cubic MgZnCo₄O₈ (space group F4̄3m, #216) by DFT-PBEsol => density 5.719 g/cm3, avg. NN distance rNN 1.913 Å, lattice parameter along the a axis 8.076 Å, mean Co-site bond distance (CN = 6) 1.908 Å
cubic Li₂IrGa (space group F4̄3m, #216) by DFT-PBEsol => density 8.714 g/cm3, avg. NN distance rNN 2.575 Å, lattice parameter along the a axis 5.946 Å, mean Ir-site bond distance (CN = 8) 2.575 Å